Calculated properties

α-quartz GeO2(0001) slab, film thickness 7.7 Å by r²SCAN -> calculated band gap Eg 3.1 eV; vs lab value: bulk GeO2 (hexagonal, quartz type, P3121): band gap 6.6 eV
Mn2NiAu(1 1 0) slab (P4/mmm, no. 123), film thickness 6.3 Å by LDA -> calculated band gap Eg 0.0 eV